Task: estimate the DFT-PBEsol result for the rhombohedral Cs2Rb2HgBi2 (11-20) surface (R-3m) (t_film = 12.7 Å).
Answer: surface energy 0.19 J/m²

Task: estimate the PET-MAD-S 1.6 (machine-learned potential) result for a Ge substitutional on Ti in cubic titanium carbide (sublattice concentration 1/16).
Answer: substitution energy 5.54 eV

Q: What does DFT (LDA) give for a 2D sheet of monoclinic TaPt2S3Se3 (Cm) (1L nanosheet) (remark: doubtful: it includes the strain energy of another functional's geometry)?
A: The formation energy is -0.51 eV per atom.

Task: estimate the SevenNet-0 (machine-learned potential) result for orthorhombic CaY2O4 (Cmcm).
Answer: volume 14.5 Å³ per atom